Simulation summary

According to r²SCAN+rVV10, a shorted Hf<sub>0.5</sub>Zr<sub>0.5</sub>O<sub>2</sub>-based FeCAP (Pca21 phase, (111) orientation) with Ir(111) electrodes (6 cation planes thick, ordered alloy, fcc Ir strained to fit the film, abrupt single-domain model, polarization counted from cubic fluorite, with 1/2 F added for each outermost cation at its top interface, polarized toward the top interface, at the interface that the polarization points toward) (remark: not checked against measurements; the film reconstructed here) has a N<sub>contacts</sub>/A for O(film)–Ir(electrode) of 8.8 per nm², a smallest interatomic separation between film-side O and electrode-side Ir of 2.01 Å, an average O–Ir contact length (O in the film, Ir in the electrode) of 2.15 Å, a N<sub>contacts</sub>/A for F(film)–Ir(electrode) of 2.2 per nm², a smallest interatomic separation between film-side F and electrode-side Ir of 2.24 Å and an average F–Ir contact length (F in the film, Ir in the electrode) of 2.24 Å.